Calculated properties

When cubic HfO2 is calculated with r2SCAN meta-GGA, the electrons' distance to the next band at their edge is 1.76 eV, the holes' least distance to the next band, among the states near their edge is 1.44 eV, the hole mass in the lightest direction is 0.73 mₑ, the hole mass in the heaviest direction is 0.73 mₑ, the distance from the holes' edge to the other spin's is 0.00 eV and the holes' distance to the next band at their edge is 1.63 eV.

We ran HSE06 hybrid DFT on gallium aluminum telluride (GaAlTe5) (#8) and found that its theoretical least direct gap is 1.49 eV and its theoretical band gap with spin-orbit coupling is 1.03 eV.

We ran r2SCAN+rVV10 on Ca1 Li1 O6 Ti1 W1 (#146) and found that its net magnetic moment is 0.00 μB/atom.

When cubic Laves phase LuCo2 is calculated with r2SCAN meta-GGA, the largest atomic moment is 1.50 μB, the magnetisation is 0.58 T, the size of the spin polarisation at Fermi level is 69 % and the lead of parallel spins over the best other order is 63 meV per magnetic atom.

Experiment gives HfN (Fm-3m) a density of 14 g/cm³ (theoretical density) and a cohesive energy of 371 kcal/mol. When hafnium nitride (HfN) (#194) is calculated with r2SCAN meta-GGA, the density is 13.55 g/cm³, the cohesive energy is 7.34 eV/atom and the states at Fermi level is 0.167 per eV per atom.

We ran r2SCAN+U on thallium nickel manganese oxide (Tl2NiMnO6) (#146) and found that its density-of-states mass of the electrons is 0.21 mₑ, its density-of-states mass of the holes is 2.69 mₑ, its electrons' least distance to the next band, among the states near their edge is 1.42 eV, its electron mass in the lightest direction is 0.33 mₑ, its electron mass in the heaviest direction is 0.36 mₑ and its distance from the electrons' edge to the other spin's is 0.07 eV.

We ran r2SCAN+rVV10 with independent particles and HSE06's gap, at long wavelengths on Rb2Te2 (Pbam) and found that its long-wave birefringence by independent particles is 0.658 and its long-wave refractive index by independent particles is 2.38.

When Cs2BaPbF6 (P21/c) is calculated with r2SCAN meta-GGA, the density is 5.13 g/cm³, the energy above competing phases is 35 meV/atom and the cohesive energy is 4.30 eV/atom.

When tin tantalum oxide (SnTa2O6) (#8) is calculated with r2SCAN meta-GGA, the shear modulus is 66 GPa and the Young's modulus is 153 GPa.

We ran r2SCAN meta-GGA on gadolinium bismuth iron oxide (GdBiFe2O6) (#26) (remark: the magnetic order is undecided) and found that its net magnetic moment is 0.00 μB/atom.

We ran r2SCAN meta-GGA on zinc beryllium sulfide (Zn4Be13S16) (#5) and found that its density is 2.88 g/cm³, its energy above competing phases is 45 meV/atom and its cohesive energy is 4.20 eV/atom.

We ran r2SCAN meta-GGA on intermetallic ErZr3Ru4 (#229) and found that its shear modulus is 84 GPa and its Young's modulus is 218 GPa.

When Y2ScCu15 (P6/mmm) is calculated with r2SCAN meta-GGA, the shear modulus is 49 GPa and the Young's modulus is 131 GPa.

When Gd1 H2 O2 Y1 (#26) is calculated with HSE06 hybrid DFT, the theoretical least direct gap is 4.03 eV and the theoretical band gap with spin-orbit coupling is 3.87 eV.

When the (210) surface of Mg2TeS (Pna21) is calculated with r2SCAN+rVV10, the ionization energy is 6.24 eV.

We ran r2SCAN meta-GGA on a (102) slab of intermetallic RuPt (#129) and found that its work function is 5.33 eV.